Computed values

Ba2 Ni1 O6 Te1 (Fm-3m)
functional: r²SCAN+U
magnetic moment: 0.00 μB/atom